Computed values

At the DFT (r2SCAN) level, the CoCu2 (311) surface in Fm-3m (slab thickness = 4.9 Å) shows a magnetization M of 0.6 μB per atom.

According to DFT (PBEsol), the SnSi2CGe2 (010) surface in Imm2 (slab thickness = 7.7 Å) has a surface formation energy of 1.0 J/m².